[r²SCAN+rVV10] Hf0.5Zr0.5O2:Gd (Pca2₁, 12.5% cation-site substitution, 3.12% of O sites vacant for charge balance), in-plane lattice fixed to the polar phase's (111) plane at +2% biaxial strain, most stable orientation of this phase, one Hf14Zr14Gd4O62 special quasirandom structure (remark: not checked against measurements; the best-oriented polar phase is strongly distorted): shortest edge length of the pseudo-cubic unit cell = 5.134 Å, pseudocubic lattice parameter b_pc, with a_pc ≤ b_pc ≤ c_pc = 5.162 Å, pseudocubic long-axis length = 5.291 Å
[HSE06 ΔSCF on r²SCAN+rVV10 geometries] α-cristobalite SiO2(101) with OSiMe3 and OH coverages of 2.4 and 2.4 nm⁻², C atom (in a molecule with no bond to the surface; bonded to H and 2 N) of intact adsorbed imidazole, 0.61 nm⁻² coverage (remark: its lab check passed, but had no case like this; one of several forms of this termination): binding energy E_b of the carbon 1s level with respect to the vacuum level of the surface without adsorbates (calibrated to one measured line) = 291.22 eV
[transition-state theory on RPBE with PBEsol's prefactor] Mg/Rh(100), single adatom at a close-packed step (remark: the same calculation in r2SCAN+rVV10 missed its lab check on barriers): ledge-diffusion hop rate per path along the step bottom at 25 °C = 1.2e+07 s⁻¹, ledge-diffusion hop rate per path along the step bottom at 100 °C = 1.6e+08 s⁻¹, ledge-diffusion hop rate per path along the step bottom at 250 °C = 3.1e+09 s⁻¹, ledge-diffusion hop rate per path along the step bottom at 400 °C = 1.6e+10 s⁻¹
[HSE06] cubic gallium arsenide, point defect Pd_Ga, charge -1, spin 1, about C3v symmetry, nucleus: Ga with 4 As at 2.42 to 2.46 Å, 4.09 Å from the atom with the most spin, mean of 3 alike (remark: the ground state is unsure; sensitive to the k-mesh): integrated spin magnetization in the atom's Voronoi volume = 0.004 electrons, site-projected net spin of s character (PAW sphere) = -0.002 electrons, p-projected spin magnetization within the atom's PAW sphere = -0.003 electrons, d-projected spin magnetization within the atom's PAW sphere = 0.004 electrons
[r2SCAN] a-In-Zn-O (cation ratio In:Zn = 5:1), O atom (bonded to 3 In and 1 Zn; 2.83 Å from the defect) at an O vacancy with one H 2.8 Å away (charge -1; as H on metal; the missing O was bonded to 3 In; the metals nearest to the vacant site are In at 1.5 Å, In at 1.9 Å, In at 2.3 Å, In at 2.8 Å and In at 3.4 Å) (remark: not checked against measurements; a learned potential made the glass; metals trap two of the electrons, and in HSE06 such forms are almost never as stable as charge +1; without the cell's charged background, about 0.2 eV higher per unit of positive charge; with the core hole its sign may differ): initial-state O 1s binding energy relative to the average for oxygen in the defect-free film = 0.28 eV, initial-state O 1s core-level shift (CLS) from the same atom's binding energy in the pristine structure = 0.13 eV
[HSE06-D3(BJ)//r²SCAN+rVV10] Si0.5Ge0.5(100) with Si–Ge dimers carrying OH on Si and H on Ge, on alternate sides of the row, etch step (*GeH)(*Si)2Si(OH) + HCl(g) → (*Si)2SiCl(OH) + *GeH2 (HCl breaking the Si-Ge dimer bond), r(Si–O) 1.66 Å, r(Si–Si) 2.35 and 2.37 Å, r(Si–Ge) 2.47 Å in the initial state, 1.22 nm² cell (remark: not checked against measurements; one random arrangement of the alloy): adsorption energy before reaction (negative if bound) = -0.50 eV, reaction energy referenced to the separated reactants = -1.08 eV
[PBEsol on r²SCAN geometries] Ta in Im-3m, Li migration by the interstitial mechanism (remark: not checked against measurements): solution energy at the highest saddle point, relative to bulk Li = 4.20 eV
[transition-state theory on HSE06-D3(BJ)//r²SCAN+rVV10 with a ωB97M-V cluster correction] H-saturated Ge(100)-(2×1) dimer surface, one H per dimer atom, reaction Ge-H* + Si2Cl6 → Ge-Cl* + SiH(SiCl3)Cl2 (ligand's swap with surface hydrogen; SiCl3 = trichlorosilyl), 1.28 nm² surface cell (remark: not checked against measurements): log10 of the rate in s⁻¹ per unoccupied site for gas-phase reactant at 1 Torr crossing the barrier at 100 °C = -11.1, log10 of the rate in s⁻¹ per unoccupied site for gas-phase reactant at 1 Torr crossing the barrier at 200 °C = -8.6, log10 of the rate in s⁻¹ per unoccupied site for gas-phase reactant at 1 Torr crossing the barrier at 300 °C = -7.0, log10 of the rate in s⁻¹ per unoccupied site for gas-phase reactant at 1 Torr crossing the barrier at 400 °C = -5.9, log k (base 10, s⁻¹) referenced to the adsorbed state, T = 100 °C = -7.4, log k (base 10, s⁻¹) referenced to the adsorbed state, T = 200 °C = -3.1
[r2SCAN] N3 Nb4 in #139, point defect Pt_Nb, most stable of the symmetry-inequivalent sites: QTAIM atomic charge q(Pt) = -0.74 e, Pt magnetic moment = 0 μB, trace of the relaxation volume tensor = 4.4 Å³, nearest Pt–N separation = 2.53 Å, nearest Pt–Nb separation = 2.60 Å
[r²SCAN+rVV10] bare Cu(111), band of the C-C stretch of CH bonded to two C and Ru (the higher in wavenumber of 2 such; 2 modes per cell) at the reacting site after the step RuCp2 → Ru(C5H5)* + C5H5*, 0.9 nm² cell (remark: the product may have lower forms): average bond length for the stretching mode = 1.432 Å, Cartesian harmonic force constant k coupling the two atoms along their bond = 27.7 eV/Å²
[PBE0-D3(BJ)/SMD//B3LYP-D4 with 12 explicit outer waters] the aqueous equilibrium [RuO(OH)4] + C4H6O6 ⇌ [RuO2(C4H4O6)(H2O)] + 2 H2O, ligand, in any protonation state: L-tartrate (remark: not checked against measurements, and ωB97M-V/SMD's mean absolute error on binding constants is 2.5 log units; a structure keeps a stray imaginary mode): log K_eq at 25 °C = 6.4
[optB88-vdW//rev-vdW-DF2] the reaction CH3CH2I* → CH2CH2I* + H* on Ir(111) precovered with 2.9 CH2CHCH2 per nm², 1.03 nm² cell (remark: the same calculation in rev-vdW-DF2 missed its lab check on clean surfaces' barriers; the layer rearranges into a higher form than its reference, and a lower one may exist; further bonds break past the saddle): activation barrier relative to the adsorbed reactant = 0.45 eV, reverse activation barrier from the separately adsorbed products = 0.23 eV, ΔΔE_TS (covered − clean, each vs. gas phase) = 0.54 eV
[LAK ΔSCF on r²SCAN geometries] In-Ga-Zn oxide (amorphous, 5:1:3 metal atomic ratio), O atom (neighbours Ga at 1.85 Å (which has 4 O), Zn at 2.04 Å (4 O), In at 2.11 Å (5 O), Zn at 2.26 Å (4 O); 3.52 Å from the defect) at an O vacancy (charge +2; the missing O was bonded to 1 In, 1 Ga and 1 Zn; nearest metals Ga at 1.8 Å, Zn at 2.1 Å, In at 2.4 Å, Zn at 3.3 Å and In at 3.4 Å) (remark: not checked against measurements; a learned potential made the glass; without the cell's charged background, about 0.2 eV higher per unit of positive charge): ΔBE(O 1s) relative to the O mean in the defect-free film = 0.45 eV
[r2SCAN] F-43m GaSb with [Sn_Ga] = 1.1×10²¹ cm⁻³ (6.25% of Ga sites), periodically repeated neutral dopants, r2SCAN+rVV10 lattice constants of the pristine host, site symmetry -43m (remark: not checked against measurements): average distance from Sn to its nearest neighbors = 2.814 Å, shift of Sn away from its nominal lattice site = 0.00 Å, average bond length of the replaced host atom before doping = 2.643 Å
[RPBE//rev-vdW-DF2] the reaction Al(CH3)* + H* → Al* + CH4* on Al/Cu-terminated θ-CuAl2(101): barrier height from the separately adsorbed reactants = 1.67 eV
[PBEsol] wz-ZnO:Li,In with 25% Li and 25% In as percentages of all cation sites, stress-free, single Zn24Li12In12O48 special quasirandom structure, collective polarization reversal through the hexagonal-BN-like intermediate (remark: not checked against measurements): ferroelectric switching barrier = 46.3 meV per formula unit, energy offset of the reversed-polarization state from the starting state, without dopant migration = 3.8 meV per formula unit, spontaneous polarisation along c, taken as half the switched charge = 71.2 μC/cm2
[PBEsol on r²SCAN geometries] TiSi in Pnma, W on Ti's site, rich limits set by the pure elements or spontaneous vacancies, ignoring other compounds (remark: not checked against measurements): solution energy of W under Ti-rich conditions, relative to bulk W = 1.45 eV, solution energy of W under Si-rich conditions, relative to bulk W = -0.26 eV
[r2SCAN] indium arsenide in #216, [110] compression with full transverse and shear relaxation (remark: past the first instability in r2SCAN): true compressive stress at 14% compression = 14.0 GPa, true compressive stress at 16% compression = 16.1 GPa, true compressive stress at 18% compression = 17.2 GPa, true compressive stress at 19% compression = 16.8 GPa, true compressive stress at 20% compression = 14.7 GPa
[TASK on r²SCAN+rVV10 geometries] S-site-doped 2H-WS2 (P63/mmc) with an atomic ratio Te/(S + Te) of 1% (3.7×10²⁰ cm⁻³), layered bulk crystal, periodic neutral dopants, pristine r2SCAN+rVV10 cell, no SOC (remark: the same calculation in HSE06 missed its lab check): calculated E_g(doped) − E_g(undoped), taken between host-like band edges = -0.020 eV
[HSE06 on r²SCAN geometries] a-In-Zn-O (cation ratio In:Zn = 1:5), O atom (bonded to 1 In and 3 Zn; 3.15 Å from the defect) at an O vacancy with one H 2.7 Å away (charge -1; as H on metal; the missing O was bonded to 4 Zn; the metals nearest to the vacant site are Zn at 1.6 Å, Zn at 1.7 Å, Zn at 1.7 Å, Zn at 2.8 Å and Zn at 3.1 Å) (remark: such values missed their lab check; a learned potential made the glass; metals trap two of the electrons, and in HSE06 such forms are almost never as stable as charge +1): electric quadrupole coupling constant C_Q of the O-17 nucleus = 1.36 MHz
[ωB97X-D3(BJ)] intermediate of the gas-phase protolysis SiH(N(CH3)2)3 + HBr → SiHBr(N(CH3)2)2 + HN(CH3)2, singlet state, with the old Si-N and the new H-N as its only reacting bonds: H-N bond distance (bond that forms during the reaction) = 1.09 Å, hydrogen-nitrogen bond order from Mayer analysis for the bond that the reaction forms = 0.68
[r²SCAN+rVV10] amorphous HfO2 bearing 6.7 OH groups per square nanometer, B atom (bonded to 3 C, and to O of the surface) of intact adsorbed BMe3, 0.84 nm⁻² coverage (remark: one small patch, and a learned potential made the glass): minimum bond distance r_min(B–C) = 1.61 Å, largest bonded B–C distance = 1.62 Å, B(adsorbate)-O(surface) bond distance = 1.65 Å, height along the surface normal, measured from the adsorbate-free slab's topmost heavy atom = 0.1 Å
[r2SCAN] zincblende boron arsenide, point defect Sb_B, spin-polarized, total moment 1 μB at charge state +1 and 0 μB at charge state 0 (remark: this method missed its lab check): trap level E_t − E_v (+/0) = 1.03 eV, donor ionization energy (+/0) = 0.34 eV
[binary-encounter-Bethe (BEB) theory on G0W0 levels//ωB97X-D3(BJ)] gaseous NHBr, name: bromohydridonitrogen (remark: not checked against measurements): total ionization cross section at an incident electron energy of 12 eV = 0.230 Å², total ionization cross section at an incident electron energy of 15 eV = 1.03 Å², total ionization cross section at an incident electron energy of 20 eV = 2.52 Å², total ionization cross section at an incident electron energy of 30 eV = 4.48 Å², total ionization cross section at an incident electron energy of 50 eV = 6.05 Å², total ionization cross section at an incident electron energy of 70 eV = 6.33 Å²